Calculated properties

Compound  Symmetry  Case  Method  Remark  Magnetic moment [μB per atom]  experiment
GdNSc2Zn  P4/mmm  -  HSE06  -  1.5  -
AgF6TlV  F-43m  -3% isotropic strain within the (111) plane  r2SCAN  -  0.1  -
LiLa2FeO6  R-3  -3% biaxial strain in the (11-20) plane, other dimensions held  r2SCAN  not the ground state  0.3  -
Co5CuAl4  P4/mmm  -  LDA  -  0.1  -
BaMnO6Os  P312  two-up, one-down spin sequence  B1WC  -  0.1  -
Np4O4IBr3  I4mm  -  LDA+U  -  1.3  -
CoIn6NiPd4  I4/mmm  -  AM05  -  0.1  -
BFe2  I4/mcm  (001)-plane biaxial strain: +2.4%, cell clamped out of plane  TM  -  1.4  unstrained BFe2 (CuAl2 type, I4/mcm): saturation moment per atom 1.27 μB
F6In2V  C2/m  antiferromagnetic order between adjacent (110) planes  r2SCAN  -  0.0  -
Na2CuBr4  Cmmm  -  r2SCAN  -  0.1  -
NiNb2O6  P42/mnm  -  TASK  -  0.2  -
Fe3InMg2  R-3m  -  PBEsol+SOC  -  1.1  -
Ba2LuRuO6  Fm-3m  -  LAK  -  0.3  -
As3Co2Sr2  C2/m  -  PBE  -  0.0  -
Cl3CsMn  Pm-3m  +1.5% isotropic strain within the (001) plane  HLE17  -  0.0  -
Fe4Pd3Pt  C2/m  -  PBEsol  -  1.6  -
CrPt6V  P4/mmm  -0.75% isotropic strain within the (001) plane  r2SCAN  -  0.5  -
CrNbPt6  P4/mmm  -  MVS  -  0.5  -
Y6FeBi2  P-62m  -  HSE06  -  0.1  -
Fe3Al  Fm-3m  +1.5% uniaxial strain along [110]  PBEsol  -  1.5  unstrained Fe3Al (Fm-3m): saturation moment per atom 1.3 μB
O4TiV  I-4m2  -  SCAN  -  0.2  -
Al5CuMn4  P4/mmm  -  PBEsol+SOC  -  0.9  -
Cl6CsNiRh  P-31m  strained +4.5% in shear between [11-20] and [1-100]  B1WC  -  0.2  -
Cl6Cs2Pu  P-3m1  -  HISS  -  0.4  -